DFT results

Formula, Symmetry, System, Method, Remark, Result
gas-phase reaction SnH3(SiMe3) → SnH2 + SiHMe3, -, -, ωB97M-V//PBE0-D3(BJ), not checked against measurements, activation enthalpy at 298 K (one step) 124.2 kJ/mol; Gibbs energy of activation at 298 K and 1 bar (one step) 125 kJ/mol; Gibbs energy of activation at 500 K and 1 bar (one step) 126 kJ/mol; Gibbs energy of activation at 700 K and 1 bar (one step) 126 kJ/mol
one Ag adatom on freestanding monolayer h-BN with a ring vacancy of six atoms whose 6 edge atoms each bear one H, -, -, rev-vdW-DF2 on r2SCAN+rVV10 geometries, the same calculation in r2SCAN+rVV10 missed its lab check, "binding energy (at its deepest site, against the free atom, positive if bound) 0.22 eV; energy relative to the free atom (at the transition state for passing through) 0.64 eV; energy relative to an adatom on the pristine sheet (at its deepest site) -0.05 eV; energy relative to an adatom on the pristine sheet (at the transition state for passing through) 0.81 eV"
the aqueous cleavage of the Si-O bond of Si(OH)3-OSi(OH)3 (a cluster model of SiO2) by F⁻, -, "4 further explicit waters, etchant at 1 mol/L, associative path", LC-ωPBE-D3(BJ)/SMD//B3LYP-D4, this method missed its lab check, "Gibbs energy barrier at 25 °C (largest rise from the reactants or any minimum reached first) 64.1 kJ/mol; log10 of the Eyring rate per bond in s⁻¹ (25 °C, 1 mol/L of etchant) 1.6"
"one Pt atom on a perfect, vacancy-free 1T-PtS₂ ML sheet (freestanding)", -, "relaxed adsorbed position, 48 atoms per periodic cell of the sheet", HSE06+rVV10 on r2SCAN+rVV10 geometries, -, highest filled level relative to the vacuum (on the atom's side) -6.39 eV; lowest empty level relative to the vacuum (on the atom's side) -4.66 eV
am-Al₂O₃ with a surface OH concentration of 7.2 per nm², -, "N atom (bonded to H and 2 C, and to Al of the surface) of intact adsorbed HNEt2, adsorbed at a surface density of 0.90 × 10¹⁴ per cm²", r2SCAN ΔSCF on r2SCAN+rVV10 geometries, "not checked against measurements; one small patch, and a learned potential made the glass; the surface is metastable, as it has a lower form", core-level N 1s binding-energy shift (relative to N bonded to H and 2 C in gaseous HNEt2) 1.20 eV; initial-state part of the N 1s shift (relative to N bonded to H and 2 C in gaseous HNEt2) 2.31 eV; final-state (screening) part of the N 1s shift (relative to N bonded to H and 2 C in gaseous HNEt2) -1.11 eV
Mo, "Im3̄m, No. 229", H interstitial (Hᵢ), r2SCAN meta-GGA, -, relaxation volume (216-site supercell) 3.1 Å³; distance from the defect atom to the nearest Mo atom 1.83 Å; Bader charge of the H defect atom -0.56 e
freestanding (1̄01)-oriented monoclinic HfO₂ (P21/c) thin film with a thickness of 8 cation layers, -, surface loading of 1 H₂O for every 35 Å² of each face, one-shot HSE06 on r2SCAN+rVV10 orbitals and geometries, not checked against measurements; sensitive to the arrangement of H; the k-mesh can miss a band edge, "electron affinity (from the bulk band edge, mean of both faces) 1.97 eV"
the gas-phase reaction YCl3(OMe2) → YCl3 + Me2O, -, -, PBE0-D3(BJ), -, Y-O distance to the leaving ligand in the reactant 2.291 Å; total Wiberg-Mayer bond order to the leaving ligand 0.37; relaxed force constant of the bond that breaks 105 N/m; Bader charge on the leaving ligand in the reactant 0.06 e; electronic dissociation energy to unrelaxed fragments 147 kJ/mol
scandium–iodine neutral-atom pair in isolation, -, lowest electronic state identified, scalar-relativistic r2SCAN, -, energy of the next electron configuration found above the lowest (0.3 Å apart) 0.29 eV; energy of the next electron configuration found above the lowest (0.35 Å apart) 0.60 eV; energy of the next electron configuration found above the lowest (0.45 Å apart) 0.18 eV; energy of the next electron configuration found above the lowest (1 Å apart) 0.28 eV; energy of the next electron configuration found above the lowest (1.1 Å apart) 0.40 eV; energy of the next electron configuration found above the lowest (1.2 Å apart) 0.43 eV
an adlayer of Cp on Ru(0001), -, 1.02 nm² cell, rev-vdW-DF2, not checked against measurements, "mean formation energy per adsorbate (1.0 per nm², against CH4(g) and H2(g)) 3.56 eV; mean formation energy per adsorbate (2.0 per nm², against CH4(g) and H2(g)) 3.64 eV; mean formation energy per adsorbate (2.9 per nm², against CH4(g) and H2(g)) 3.83 eV; mean formation energy per adsorbate (3.9 per nm², against CH4(g) and H2(g)) 4.08 eV"
electron-impact ion-pair formation from gas-phase GeF₂(NH₂)₂ giving GeF(NH₂)₂⁺ and F⁻, -, -, CCSD(T)//ωB97X-D3(BJ), not checked against measurements, thermochemical threshold energy at 0 K 9.40 eV
peroxide defect (q = +2) formed by hole self-trapping in amorphous In-Ga oxide with In:Ga = 1:5, -, "on atoms within a few Å of an O site at the VBM, initial O–Ga bond lengths 1.84, 1.89 and 1.95 Å", DD-PBE0, "a learned potential made the glass; not checked against measurements, and a related check on crystals missed; a single hole may be bound too weakly; one site in one model", effective correlation energy U -0.89 eV
chromium–iodine neutral-atom pair in isolation, -, lowest unrestricted SCF solution located, scalar-relativistic r2SCAN, -, net number of unpaired spins (0.3 Å apart) 1; net number of unpaired spins (0.45 Å apart) 3; net number of unpaired spins (0.5 Å apart) 3; net number of unpaired spins (0.6 Å apart) 3; net number of unpaired spins (0.7 Å apart) 3; net number of unpaired spins (0.8 Å apart) 1
gas-phase reaction Al(CH3CH(CH2)CH3)2I → Al(CH3CH(CH2)CH3)(CH3)I + CH3CHCH2, -, -, ωB97M(2)//PBE0-D3(BJ), not checked against measurements, reaction enthalpy at 298 K 83.5 kJ/mol
amorphous indium-gallium oxide (1:1 In:Ga), -, "O atom (bonded to 3 In and 1 Ga at 1.88 to 2.33 Å), quenched structure 1, no defects", r2SCAN meta-GGA, such values missed their lab check; a learned potential made the glass, quadrupole coupling C_Q of ¹⁷O -2.33 MHz; field-gradient asymmetry η 0.85
amorphous indium gallium zinc oxide with an atomic ratio of In:Ga:Zn = 1:1:2, -, "In atom (neighbours O at 2.13, 2.17, 2.17, 2.18, 2.21 and 2.31 Å; nearest metal Zn at 3.01 Å; 3.83 Å from the defect) at interstitial H (charge 0; as H on metal; nearest metals Zn at 1.7 Å, Zn at 2.0 Å, Ga at 2.6 Å, Ga at 3.3 Å and In at 3.3 Å)", r2SCAN meta-GGA, a learned potential made the glass; the structure isn't a minimum in HSE06; this form is never the stable one in HSE06, net s spin on the atom (in its PAW sphere) -0.003 electrons; net p spin on the atom (in its PAW sphere) -0.002 electrons; net d spin on the atom (in its PAW sphere) 0.001 electrons
the reaction CNH* → CN* + H* on Mo/Si-terminated tetragonal MoSi2(110), -, -, rev-vdW-DF2, -, N-H distance in the transition state (breaking bond) 1.46 Å; magnitude of the transition state's imaginary frequency (rigid slab) 964 cm-1; net Bader charge on the adsorbate in the transition state -1.07 e; zero-point correction to the forward barrier -0.17 eV
polar orthorhombic Pca2₁ Hf₀.₅Zr₀.₅O₂ with Y on an Hf site paired with a vacant O site at the 180° domain wall on (010), -, "one defect pair of net charge +1 per 53 Å² of wall, located at (0, 0, 0) and (-0.25, -0.25, 0.25) of the non-polar parent cell, 3-coordinate oxygen site, cation species alternating plane by plane along c, tetragonal pattern conserved, polar layers in registry, oxygen remaining in its tetrahedral cation cage during wall motion", PBEsol on r2SCAN+rVV10 geometries, "not checked against measurements; the wall slides freely from some places; only estimated from the clean wall's barrier; uncorrected for its images' field, which can attract the wall", highest overall climb for the wall to pass the defect (easier direction) 1.254 eV; highest overall climb for the wall to pass the defect (harder direction) 1.316 eV
Hf, "P6₃/mmc, No. 194", Sc_Hf at the (0001) I2 stacking fault, PBEsol on r2SCAN geometries, not checked against measurements, "segregation energy (on the site nearest the fault plane, negative if bound) 0.108 eV; segregation energy (on the lowest site near the fault, negative if bound) 0.037 eV"
beta-Si3N4, P63/m, "vacancy of N next to interstitial H, charge -2, Cs symmetry, atom: the defect's H, with 1 Si as neighbours", r2SCAN meta-GGA, -, "on-site force constant (stiffest axis, with all other atoms held) 12.8 eV/Å²; on-site force constant (middle axis, with all other atoms held) 3.97 eV/Å²; on-site force constant (softest axis, with all other atoms held) 2.86 eV/Å²; harmonic zero-point energy with H less that with D 68 meV"
amorphous SiO₂ film surface with an areal OH density of 4.1/nm², -, "reaction O-H* + Hf(NMe2)4 → O-Hf(NMe2)3* + HNMe2 (Hf(NMe2)4 = tetrakis(dimethylamido)hafnium) at a full inhibitor layer of pivalic acid (bound by tBuCOOH + OH* → C5H9O2* + H2O; 2.8 per nm²), less one molecule per cell,, lateral cell area: 1.45 nm²", ωB97M-V//r2SCAN+rVV10, "not checked against measurements; from a constrained structure, not a true saddle; one patch of a glass that a learned potential made; the slab has a lower form; the true top may be higher", transition-state energy (relative to the separated reactants) -0.84 eV; activation barrier (from the adsorbed state) 0.24 eV
B-Ta₂O₅, -, "As at the O position (As_O), 8f Wyckoff site, 2 Ta neighbours, mean distance 1.92 Å", r2SCAN with HSE06 band edges, an unsure finite-size correction; the host's gap is unsure; this method missed its lab check, transition level above valence band (+5/+3) 2.81 eV; transition level below conduction band (+5/+3) 1.93 eV
product complex of the vapor-phase ligand redistribution InCl₃ + AlH(CH₃)₂ → InHCl₂ + Al(CH₃)₂Cl, -, spin-zero state, PW6B95-D3(BJ)//ωB97X-D3(BJ), not checked against measurements, enthalpy at 298 K relative to the separated reactants -209.0 kJ/mol
phosphorus substituted for nickel at the (110) twin boundary in MnP-structured NiSi, -, GB solute coverage = 1.47 atoms nm⁻², LAK + Landauer transport, the same calculation in r2SCAN missed its lab check on pure metals' clean boundaries; may not be converged, specific resistance added to the clean boundary's 0.53 fΩ m²; specific resistance 1.72 fΩ m²; mean electron reflection probability 50.7 %; Landauer conductance per area 0.2953 ×10¹⁵ S/m²
4H-SiC(0001) with bilayer-height steps and H termination away from the reaction site, -, "reaction SiH4(g) → SiH3* + H* (dissociative adsorption) at two neighbouring atoms of a step's edge (bare C and bare C), 2.62 nm² slab cell", r2SCAN+rVV10, -, zero-point correction to the adsorption energy before reaction 0.02 eV; zero-point correction to the reaction energy (from the separated reactants to the product) 0.21 eV
InGaZnO₄ in the amorphous state, -, "O atom (bonded to 1 In, 1 Ga and 1 Zn; 3.49 Å from the defect) at interstitial H (charge -1; as a hydroxyl; nearest metals Ga at 2.5 Å, Zn at 2.7 Å, In at 3.0 Å, In at 3.2 Å and Zn at 3.6 Å)", LAK on r2SCAN geometries, "such values missed their lab check; a learned potential made the glass; metals trap two of the electrons, and in HSE06 such forms are almost never as stable as charge +1; includes a lasting rearrangement of the glass; the sign means little, as η is near 1", quadrupole coupling C_Q of ¹⁷O -4.36 MHz
amorphous indium-zinc oxide (1:1 In:Zn), -, "Zn atom (neighbours O at 1.90, 2.00, 2.03 and 2.07 Å; nearest metal In at 2.90 Å), quenched structure 4, no defects", HSE06 ΔSCF on r2SCAN geometries, not checked against measurements; a learned potential made the glass, core-level Zn 2p binding-energy shift (relative to its element's mean in the defect-free film) 0.19 eV
clean (110) facet of W, -, "reaction Et2S → C2H5S* + C2H5* (Et2S = diethyl sulfide), lateral cell area: 1.13 nm²", RPBE//r2SCAN+rVV10, r2SCAN+rVV10 missed its lab check on barriers, activation barrier (from the adsorbed state) 0.98 eV; transition-state energy (relative to the separated reactants) -0.03 eV
ordered Ge₀.₂₅Si₀.₇₅, #115, "substitutional Gd on the Ge site, alloy with ordered site occupancies", HSE06 hybrid DFT, this method missed its lab check, highest stable charge 1 e; lowest stable charge -1 e
bixbyite In₂O₃, -, "Mo at the In position (Mo_In), In site in a shell of 6 O, mean radius 2.19 Å, charge states +3 and +2 with net moments of 0 μB and 1 μB respectively", HSE06 hybrid DFT, such energies were too low in their lab check, vertical emission energy if radiative (electron capture at charge +3) 0.09 eV; vertical photoionization energy (electron release from charge +2) 1.88 eV
helium–magnesium neutral-atom pair in isolation, -, "lowest electronic state obtained, classical binary collision, repulsive part of the potential only, energy in the centre-of-mass frame", scalar-relativistic LDA, not checked against measurements, momentum-transfer cross section (at 100 eV) 1.06 Å²; momentum-transfer cross section (at 300 eV) 0.404 Å²; momentum-transfer cross section (at 1000 eV) 0.122 Å²; momentum-transfer cross section (at 3000 eV) 0.0346 Å²
B at a subsurface interstitial site of Rh(111), -, "B areal density 1.8 nm⁻², energetically preferred site between 2.15 and 4.3 Å deep", r2SCAN+rVV10 on rescaled rev-vdW-DF2 geometries, the same calculation in rev-vdW-DF2 missed its lab check on pure metals; the slab may have a lower magnetic state, "absorption energy (B taken from gaseous BH3 minus 3/2 H2, negative if exothermic) -1.16 eV; energy relative to B on the surface 0.20 eV"